First-principles data

At the GGA-PBEsol level, trigonal Ba$_{3}$BiO$_{9}$Sc$_{2}$ in P$\bar{3}$m1, No. 164 shows a lattice constant a of 5.890 Å and a lattice constant c of 7.230 Å.

According to r2SCAN meta-GGA, a silicon-on-carbon substitution in tetragonal C$_{4}$NbTi$_{4}$ in I4/m, No. 87 (1 out of 16) has a lattice constant a of 6.994 Å, a lattice constant c of 4.352 Å, a mean distance from the doped site to its 6 nearest neighbours of 2.351 Å and a change in volume per atom of 2.933 %.

According to GGA-PBEsol, a (100)-oriented tetragonal RuW$_{8}$ surface in I4/mmm, No. 139 (9.4 Å thick) has a theoretical band gap of 0.00 eV.

According to rVV10, a chlorine-on-selenium substitution in hexagonal Sc$_{2}$Se in P6$_{3}$/mmc, No. 194 (1 out of 8) has a density of states within about 0.4 eV of the Fermi level of 1.312 states/eV per atom.